DFT results

Calculations on Fe3Se [Cmcm] with DFT (r2SCAN) yield a polycrystalline longitudinal sound velocity of 4.507 km s⁻¹, an isotropic aggregate V$_S$ of 2.224 km s⁻¹ and a Debye characteristic temperature from elastic data of 307.5 K.
With rVV10, we obtain for monoclinic C$_2$H$_8$N$_4$O$_3$ [P2$_1$/c] (under an applied pressure of 2 GPa) a CBM effective mass of 1.67 m0.